- NaSn2IBr4 (space group No. 12): r²SCAN+rVV10 ΔE(VB1–VB2) 0.31 eV
- LiTaIrGa (space group No. 216): r2SCAN ΔE(VB1–VB2) 2.04 eV
- Ag2SiS3 (space group No. 36): r2SCAN ΔE(VB1–VB2) 0.17 eV
- Li2NbO2N (space group No. 15): r2SCAN ΔE(VB1–VB2) 0.45 eV
- LiCu3TiS4 (space group No. 215): r2SCAN ΔE(VB1–VB2) 0.00 eV
- C24H28B2CaN16O2 (space group P-1): r²SCAN+rVV10 ΔE(VB1–VB2) 0.04 eV
- SrPb2Br6 (space group No. 12): r²SCAN+rVV10 ΔE(VB1–VB2) 0.00 eV
- NaMgSbCl6 (space group P-31c): r²SCAN+rVV10 ΔE(VB1–VB2) 0.00 eV